Simulation summary

Te solute atom in the Σ9 (221)/[1-10] symmetric tilt GB of face-centred cubic Cu, one solute atom per 0.77 nm² by DFT (r2SCAN) (remark: not checked against measurements) → free-surface segregation energy, ΔE_seg^FS, relative to substitutional solute in bulk Cu, with the solute where cleavage leaves it (negative = segregation favored) -3.14 eV
Co at the coincidence interface of Cu(111) with Ta-terminated WC-type TaN(0001), one solute atom per 0.66 nm², matched at 4:3 surface cells, rotated by 30°, TaN strained by -0.6% and -0.6% by DFT (r2SCAN) (remark: not checked against measurements; an idealized interface, with no sites tried inside the TaN; the host has moments that may be an artifact; the conductor would break within itself first) → E_seg,FS (solute, bulk Cu substitutional site to Cu fracture surface, negative if bound) 0.01 eV